DFT results

* α-quartz SiO2(10-10) with 7.6 vicinal silanols per nm², etch step (*O)2Si(OH)2 + H2O(g) + H2O(g) → (*O)Si(OH)3 + *OH + H2O(g) (H2O breaking the Si-O back bond, with a second H2O as the proton's relay; once the site has reacted with 1 H2O), 1.31 nm² cell: r2SCAN+rVV10 (remark: this method missed its lab check on barriers; a higher saddle may lie on the way) reaction barrier measured from the adsorbed initial state 1.60 eV, transition state energy ETS referenced to the free reactants 0.21 eV, Ea,rev (from adsorbed products) 0.58 eV
* an O vacancy with added Cl near the interface of amorphous HfO2 on amorphous InGaZnO4, 5.7 Å into the amorphous HfO2 from interface 1: HISS (remark: one site in one model; a lower structure may be missing; the passivant doesn't stay bonded at the defect; includes a wider rearrangement of the stack; its depth differs with its charge; not checked against measurements) binding energy with respect to atomic Cl (positive = exothermic binding) at EF = EV of amorphous InGaZnO4 3.25 eV, binding energy of Cl relative to a free Cl atom (positive if bound), Fermi level at midgap of amorphous InGaZnO4 1.47 eV
* elementary step H2* + F* ⟶ HF* + H* on F-precovered Ru(0001) at 11.8 F per nm², slab area 1.02 × 10⁻¹⁴ cm² per cell: harmonic transition-state theory on optB88-vdW//rev-vdW-DF2 (remark: the same calculation in rev-vdW-DF2 missed its lab check on clean surfaces' barriers) lg(kf/s⁻¹) at 200 °C, site-normalised, unit coverages 2.1, lg(kf/s⁻¹) at 300 °C, site-normalised, unit coverages 3.4, lg(kf/s⁻¹) at 400 °C, site-normalised, unit coverages 4.3
* the aqueous equilibrium [Ga(C6H4O2)2(H2O)]⁻ + C6H4O2²⁻ ⇌ [Ga(C6H4O2)3]³⁻ + H2O, ligand, in any protonation state: catecholate: r2SCAN-D4/SMD//B3LYP-D4 with 12 explicit outer waters (remark: the same calculation in ωB97M-V/SMD missed its lab check; the method's mean absolute error on like measurements is 2.9 log units) log K for binding at 25 °C 11.0
* the gas-phase abstraction MoH2(EtCp)2 + CH3 → MoH2(cyclo[C(CH2CH2)CHCHCHCH])(EtCp) + CH4: transition-state theory with Eckart tunneling on r2SCAN-D4//ωB97X-D3(BJ) (remark: not checked against measurements) base-10 logarithm of the limiting high-pressure rate constant k∞ in cm³ molecule⁻¹ s⁻¹ at 100 °C -18.7, base-10 logarithm of the limiting high-pressure rate constant k∞ in cm³ molecule⁻¹ s⁻¹ at 200 °C -17.8, base-10 logarithm of the limiting high-pressure rate constant k∞ in cm³ molecule⁻¹ s⁻¹ at 300 °C -17.0, base-10 logarithm of the limiting high-pressure rate constant k∞ in cm³ molecule⁻¹ s⁻¹ at 400 °C -16.5
* Ni at the Σ13 (320)[001] STGB in fcc Cu, solute coverage of one atom per 0.69 nm²: RPBE (remark: only its sign in r2SCAN was checked against measurements) ΔW_sep per solute atom (Rice-Wang), solute at the most stable site of either fracture surface, negative for embrittlement 0.02 eV
* a bilayer of boron phosphide on WSSe (S-W-Se from the bottom) in AbA Ab stacking, sites lettered from the bottom, anions in capitals, strained to a common lattice: rev-vdW-DF2 (remark: not checked against measurements) potential step (top vacuum minus bottom vacuum) 795.0 mV
* 90° head-to-tail DW on (011) in o-Hf0.5Zr0.5O2 (Pca2_1), a twin that exchanges b and c, by the operation (a,c,-b), cations ordered in planes that alternate along a: HSE06 on r2SCAN+rVV10 geometries (remark: not checked against measurements) domain wall formation energy per unit area 576.2 mJ/m², Eb for whole-wall migration by one step, oxygen staying within its cation tetrahedron 90.9 mJ/m²
* amorphous In2O3 (a-In2O3), O atom (bonded to 4 In; to 3 In without the defect; 2.65 Å from the defect) at interstitial H (charge -1; as a hydroxyl; nearest metals In at 2.6 Å, In at 2.7 Å, In at 2.7 Å, In at 2.9 Å and In at 3.5 Å): r2SCAN (remark: not checked against measurements; a learned potential made the glass; it may ionize in a larger cell; metals trap two of the electrons, and in HSE06 such forms are almost never as stable as charge +1; includes a lasting rearrangement of the glass; without the cell's charged background, about 0.2 eV higher per unit of positive charge; with the core hole its sign may differ) initial-state ΔBE(O 1s) vs. the O mean in the defect-free film 0.00 eV, initial-state ΔBE(O 1s) vs. the same atom without the defect -0.21 eV
* the aqueous reaction HBr + AlCl2(SbH2)(H2O) → AlBrCl2(H2O) + SbH3, undissociated molecules at 1 mol/L in pure water, no explicit solvent: PBE0-D3(BJ)/SMD//B3LYP-D4 (remark: checked against only a few measurements) ΔrG(25 °C) -99.5 kJ mol⁻¹
* In-Ga-Zn oxide (amorphous, 1:3:6 metal atomic ratio), O atom (bonded to 2 Ga and 1 Zn; 3.24 Å from the defect) at an O vacancy holding one H (charge +1; as H on metal; the missing O was bonded to 1 Ga and 3 Zn; nearest metals Zn at 1.6 Å, Ga at 2.3 Å, Zn at 2.5 Å, Ga at 3.0 Å and Zn at 3.2 Å): r2SCAN (remark: such values missed their lab check; a learned potential made the glass) electric quadrupole coupling constant C_Q of the O-17 nucleus 4.49 MHz, η (EFG) 0.61
* amorphous In-Ga oxide (In:Ga = 1:5), Ga atom (bonded to 4 O; to 5 O without the defect; 3.80 Å from the defect) at interstitial H (charge -1; as a hydroxyl; nearest metals Ga at 2.6 Å, Ga at 2.7 Å, Ga at 2.8 Å, Ga at 2.9 Å and Ga at 3.0 Å): r2SCAN (remark: not checked against measurements; a learned potential made the glass; metals trap two of the electrons, and in HSE06 such forms are almost never as stable as charge +1; includes a lasting rearrangement of the glass; without the cell's charged background, about 0.2 eV higher per unit of positive charge; with the core hole its sign may differ) initial-state ΔBE(Ga 1s) vs. the Ga mean in the defect-free film 0.47 eV, initial-state ΔBE(Ga 1s) vs. the same atom without the defect 0.00 eV